Simulation summary

r²SCAN gives benitoite-type BaSi₄O₉ a sum of the 0 K compliance matrix elements S11 and S12 of 3.82 1/TPa, an elastic compliance S13 at 0 K of -1.16 1/TPa and an elastic compliance S33 at 0 K of 4.00 1/TPa. r²SCAN predicts that rhombohedral MgTiF₆ (#148) has a root-mean-square displacement of Mg along one axis at 0 K of 0.051 Å, a root-mean-square displacement of Ti along one axis at 0 K of 0.040 Å and a root-mean-square displacement of F along one axis at 0 K of 0.066 Å. r2SCAN+U gives orthorhombic FeAlO₃ (T = 300 K) a percentage ratio of third-order to harmonic forces under classical thermal sampling of 14, a four-phonon scattering as a percentage of all scattering of heat-carrying phonons of 5 and a percentage contribution of tunneling to thermal conductivity of 10. HSE06 with spin–orbit coupling gives monoclinic Ag₂SiSe₃ (#14) a carrier concentration n = p in the undoped material at 900 K of 1.8e+15 cm^-3. r2SCAN+rVV10 predicts that trigonal Sr₃Se₂S (#164) (T = 300 K) has a percentage ratio of third-order to harmonic forces under classical thermal sampling of 18, a four-phonon scattering as a percentage of all scattering of heat-carrying phonons of 11 and a percentage contribution of tunneling to thermal conductivity of 1. r2SCAN with spin–orbit coupling gives conduction electrons in monoclinic Ca₂Zr₃O₈ (#12) a S at carrier concentration 1e+18 cm⁻³ and T = 300 K of -529 μV/K, a S at carrier concentration 1e+19 cm⁻³ and T = 300 K of -333 μV/K, a S at carrier concentration 1e+20 cm⁻³ and T = 300 K of -154 μV/K and a S at carrier concentration 1e+21 cm⁻³ and T = 300 K of -48 μV/K. r2SCAN with spin–orbit coupling predicts that conduction electrons in monoclinic Na₂CN₂ (#12) has a maximum S²σ/τ at room temperature of 3.6 ×10¹⁰ W/(m K² s), a maximum S²σ/τ at 600 K of 10 ×10¹⁰ W/(m K² s) and a maximum S²σ/τ at 900 K of 18 ×10¹⁰ W/(m K² s). r²SCAN predicts that trigonal Mn₂Os(CN)₆ (#162) has an average frequency weighted by the Mn partial VDOS of 160 cm^-1, an average frequency weighted by the Os partial VDOS of 169 cm^-1, an average frequency weighted by the C partial VDOS of 749 cm^-1 and an average frequency weighted by the N partial VDOS of 557 cm^-1.